Computed values

With PBE, we obtain for a slab cut parallel to the (001) plane of nickel germanide (thickness ≈ 12 Å) a work function of 4.37 eV. With rSCAN, we obtain for a 2D form of InAlSTe2 (remark: doubtful) a work function of 5.67 eV. With PBE, we obtain for the (100) surface of SrHfRu2Ge2 (space group Pmn21) (4.4 Å film) a work function of 2.99 eV. With PBEsol, we obtain for the (010) surface of Ge2BiSbTe5 (space group Cm) (9.2 Å film) a work function of 4.56 eV. With optB88-vdW, we obtain for the (11-20) facet of GeSi3C3Sn (space group P3m1) (8.4 Å thick) a work function of 4.69 eV. Calculations on a sheet of LaZrBr2 (space group R3m) (1 layer) with PBE+D3(BJ) (remark: doubtful) yield a work function of 4.17 eV. Calculations on the (1 0 0) facet of SrAuSi3 (space group I4mm) (4.5 Å thick) with r2SCAN yield a work function of 4.07 eV. Calculations on the (1 1 0) facet of Zr2PtZn (space group P4mm) (4.7 Å thick) with PBE yield a work function of 4.05 eV.